According to DFT (PBEsol), interstitial oxygen at an asymmetric 70° grain boundary in hexagonal close-packed ruthenium, boundary planes (10 -6 -4 1)/(8 -6 -2 -9) (MLIP stability rank 26/137 (rank 1 most stable), solute coverage 0.99 atoms/nm²) (remark: not checked against measurements) has a segregation energy relative to the most stable bulk Ru site (negative = bound) of -1.93 eV.